DFT results

When delta′-NbN is calculated with r2SCAN, the αV/3 at 300 K (r2SCAN, full QHA) is 5.0 ppm/K and the absolute ratio of negative- to positive-Grüneisen mode contributions to thermal expansion at 300 K, calculated with r²SCAN is 0.0 %. Experiment gives NbN (fcc, Fm-3m) a linear thermal expansion coefficient of 10.1 10⁻⁶/K.
When wolframite InTaO4 (P2/c) is calculated with r2SCAN, the αV/3 at 300 K (r2SCAN, full QHA) is 4.1 ppm/K and the absolute ratio of negative- to positive-Grüneisen mode contributions to thermal expansion at 300 K, calculated with r²SCAN is 3 %.
When Ag3SO4 (Fm-3m) is calculated with r2SCAN+D4, fully quasi-harmonic, the αV/3 at 300 K (r2SCAN, full QHA) is 21.0 ppm/K.
When cubic K2LiAlF6 (Fm-3m) is calculated with r2SCAN, fully quasi-harmonic, the αV/3 at 300 K (r2SCAN, full QHA) is 41.4 ppm/K.
When ZnPtScLu (#129) is calculated with r2SCAN, fully quasi-harmonic, the αV/3 at 300 K (r2SCAN, full QHA) is 14.3 ppm/K.